We ran r2SCAN + T-matrix and Boltzmann transport on interstitial Fe in 4H-SiC (P63mc) (4H polytype, neutral, 2 unpaired electrons, 1e20 defects/cm³) (remark: this method missed its lab check; leaves out scattering by the defect's spin or reorientation; rough, as an atom is too loosely held to be harmonic) and found that its average inverse relaxation time for phonon-defect scattering at 2 THz is 1.1 ns⁻¹, its average inverse relaxation time for phonon-defect scattering at 3 THz is 8.5 ns⁻¹, its average inverse relaxation time for phonon-defect scattering at 4 THz is 80 ns⁻¹, its average inverse relaxation time for phonon-defect scattering at 6 THz is 280 ns⁻¹, its average inverse relaxation time for phonon-defect scattering at 8 THz is 150 ns⁻¹ and its average inverse relaxation time for phonon-defect scattering at 12 THz is 150 ns⁻¹.